{"compound": "bare Mo(110)", "system": "MoF6 adsorbed on a full inhibitor layer of butylphosphonic acid (bound by BuPO3H2 → PC4H10O3* + ½ H2; 5.9 per nm²), less one molecule per cell,, 1.54 nm² cell", "method": "rev-vdW-DF2//r2SCAN+rVV10", "remark": "not checked against measurements; the adsorbed precursor is ionized, so this holds only at about one per cell; the reference layer relaxed to a lower form", "energy change on adsorption of the intact molecule (negative if bound) [eV]": -1.74}